DFT results

compound & symmetry & case & method & result \\
\hline
IrTi$_{2}$Si$_{2}$ & Immm, no. 71 & - & AM05 & density of states within about 0.2 eV of the Fermi level 0.791 states/eV per atom \\
IrOI2 & Immm & - & rVV10 & density of states within about 0.2 eV of the Fermi level 0.705 states/eV per atom; mean Fermi velocity 4.595 10⁵ m/s \\
Ga$_{2}$Hf$_{4}$CN & P-3m1, no. 164 & keeping the Ti$_{4}$Ga$_{2}$CN lattice & HSE06 & density of states within about 0.2 eV of the Fermi level 0.231 states/eV per atom \\
Hf$_{2}$S$_{2}$SeTe & P3m1, no. 156 & - & LDA & density of states within about 0.2 eV of the Fermi level 0.234 states/eV per atom \\
Al$_{2}$Co$_{3}$Mg & P4/mmm, no. 123 & - & LDA & density of states within about 0.2 eV of the Fermi level 0.441 states/eV per atom \\
RuMn$_{4}$Ta & F-43m, no. 216 & - & r2SCAN & density of states within about 0.2 eV of the Fermi level 0.875 states/eV per atom \\
Ti$_{2}$ZrSe$_{6}$ & R-3, no. 148 & ε$_{biax}$ = +4.5% in the (0001) plane, all other strains zero & rVV10 & density of states within about 0.2 eV of the Fermi level 0.361 states/eV per atom; energy relative to the unstrained cell 34.80 meV/atom; mean in-plane stress, positive in tension 4.869 GPa \\
PbLi$_{3}$ & Fm-3m, no. 225 & pressure: 3 GPa & HSEsol & density of states within about 0.2 eV of the Fermi level 0.256 states/eV per atom; mean Fermi velocity 10.19 10⁵ m/s \\
Cu3Sn4 & C2/m & - & PBEsol & density of states within about 0.2 eV of the Fermi level 0.349 states/eV per atom \\
CuRuNb & P6$_{3}$/mmc, no. 194 & keeping the NbRuIr lattice & vdW-DF-cx & density of states within about 0.2 eV of the Fermi level 0.885 states/eV per atom \\
ZnAu$_{3}$ & Cmmm, no. 65 & - & HSE06 & density of states within about 0.2 eV of the Fermi level 0.255 states/eV per atom; mean Fermi velocity 10.86 10⁵ m/s \\
Cu$_{3}$NCl$_{2}$I & Pm, no. 6 & - & TASK & density of states within about 0.2 eV of the Fermi level 0.492 states/eV per atom; spin polarisation near the Fermi level -5.92 %; largest spin moment on one atom 0.395 μB \\